DFT results

Ba2Mg2SeS3 (space group Pmm2), +2% uniaxial strain along [001], other dimensions held
functional: r²SCAN
static dielectric constant: 14

KNaO₂Tl₂ (space group Cm)
functional: r²SCAN
static dielectric constant: 10

chalcopyrite CuBSe2 (space group I-42d), +1.5% biaxial strain in the (001) plane, other dimensions held
functional: r2SCAN+D3(BJ)
static dielectric constant: 10

KNa₃S₄Ti (space group P4̄3m)
functional: GGA-PBEsol
static dielectric constant: 9

BiLaO₂S (space group P2₁/m)
functional: GGA-PBEsol
static dielectric constant: 26

Br₆I₃Li₂Na (space group C2/m)
functional: GGA-PBEsol
remark: doubtful
static dielectric constant: 11

Rb2K2BeAsP (space group R3m), -3% uniaxial strain along [11-20]
functional: r2SCAN+D4
static dielectric constant: 8

CaIn₄O₈Sr (space group F4̄3m)
functional: GGA-PBEsol
static dielectric constant: 10

AlGaNa₂Se₄ (space group I4̄2m)
functional: r²SCAN
static dielectric constant: 13

ordered Ba₀.₅Ca₀.₅S (space group R3̄m)
functional: GGA-PBEsol
static dielectric constant: 13

CaGa₂S₂Se₂ (space group Cccm)
functional: GGA-PBEsol
static dielectric constant: 12

Li₂Na₂P₂Sr (space group R3̄m)
functional: r2SCAN+D3(BJ)-ATM
static dielectric constant: 13

BaO₂ (space group Immm)
functional: r²SCAN
static dielectric constant: 11
experimental value: BaO2 (C11, I4/mmm): static permittivity 10.7 (at 2 MHz)

Cd₂Cs₂Li₂Se₃Te (space group C2)
functional: GGA-PBEsol
static dielectric constant: 11

K₂Li₂SnTe₄ (space group Fmm2), +2.4% biaxial strain parallel to (001)
functional: r²SCAN
static dielectric constant: 10

AlInLi₂Se₄ (space group I4̄)
functional: GGA-PBEsol
static dielectric constant: 8